Simulation summary

Compound	System	Functional	Remark	Result
bare monoclinic HfO2(-111) slab	one impact of a neutral 75 eV Ar atom, incident along the normal, aimed at a point 0.1 Å from the highest Hf atom, on a line that passes 1.69 Å from O at the top and 0.10 Å from Hf 0.9 Å below the top, slab at 0 K	r2SCAN molecular dynamics	the pseudopotentials make the closest collision's repulsion too high; one trajectory, not a mean	kinetic energy of the atoms that stay (at the run's end, after 471 fs) 9.89 eV; gain in potential energy (at the run's end, after 471 fs) 17.20 eV; energy carried off by the damping that stands for the surrounding solid (at the run's end, after 471 fs) 16.61 eV
Si segregated at the Σ5 (210)[001] symmetric tilt grain boundary in bcc W	solute coverage of one atom per 0.90 nm²	r2SCAN	only its sign was checked against measurements	Rice-Wang change in the work of separation per solute atom (negative if embrittling) (solute left where the cleavage finds it) -0.51 eV; change in the work of separation per area (solute left where the cleavage finds it) -0.09 J/m²
neutral Cl loss channel in DEA to gaseous NCl2Br leaving NClBr⁻ as a loosely bound complex	-	B2GP-PLYP-D3(BJ)//ωB97X-D3(BJ)	not checked against measurements	thermochemical threshold energy at 0 K -0.83 eV
amorphous In-Ga-Zn-O (In:Ga:Zn = 5:1:3)	O atom (bonded to 1 In, 1 Ga and 2 Zn; 3.85 Å from the defect) at interstitial H (charge -1; as a hydroxyl; nearest metals Zn at 2.4 Å, In at 2.5 Å, In at 2.6 Å, In at 2.9 Å and In at 3.1 Å)	r2SCAN	such values missed their lab check; a learned potential made the glass; it may ionize in a larger cell; metals trap two of the electrons, and in HSE06 such forms are almost never as stable as charge +1; includes a lasting rearrangement of the glass	quadrupole coupling C_Q of ¹⁷O -2.42 MHz; field-gradient asymmetry η 0.39
Ti at the coincidence interface between Ir(111) and Ti-terminated TiN(111)	1 solute per 1.02 nm², 16:13 surface unit cell match, twist angle 13.9°, TiN strain 0.8% and 0.8%	PBEsol	the same calculation in r2SCAN missed its lab check; an idealized interface, with no sites tried inside the TiN; the conductor would break within itself first	Rice-Wang change in the work of separation per solute atom (negative if embrittling) (solute on the TiN fracture surface) 3.52 eV
tetragonal (P42/nmc) ZrO2 with Pr on 6.25% of the cation sites and compensating vacancies on 1.56% of the O sites	stress-free, one quasi-random Zr30Pr2O63 cell	r2SCAN+rVV10	this method missed its lab check	mean static permittivity (at fixed strain) 49.0; lowest principal static permittivity (at fixed strain) 20.7; middle principal static permittivity (at fixed strain) 59.4; highest principal static permittivity (at fixed strain) 67.0
bare (100) surface of TiN	ordered monolayer of the sulfonic acid C12H26O3S (R-SO3H → RSO3* + ½ H2, R = dodecyl), 3.2 molecules per square nanometre, with 2 in the computational cell	r2SCAN+rVV10 on rev-vdW-DF2 geometries	not checked against measurements	reaction energy per molecule (from the uncoated surface and the gas, negative if favourable) -3.91 eV; work function of the uncoated surface 2.79 eV
freestanding anatase-phase (I41/amd) TiO2 nanosheet with (112) faces and 6 cation layers	biaxial strain ε = +2%, bare surfaces	r2SCAN on r2SCAN+rVV10 geometries	not checked against measurements	surface energy (mean of both faces, relative to the equally strained crystal) 0.9 J/m2; magnitude of the difference between its faces' vacuum levels 0.00 eV